DFT results

- Al(CH3CH(CH2)CH3)2(EtCp) adsorbed on Al/Co-terminated CoAl(110): rev-vdW-DF2 (remark: the program warned about an electronic state) d_min(Al–Co), adsorbate Al to surface Co 2.45 Å, minimum Al(ads)-Al(surf) bond distance 2.63 Å, d_min(H–Co), adsorbate H to surface Co 1.77 Å, d_min(C–Co), adsorbate C to surface Co 2.05 Å, d_min(C–Al), adsorbate C to surface Al 2.21 Å, longest Al-C bond length in the adsorbate 2.20 Å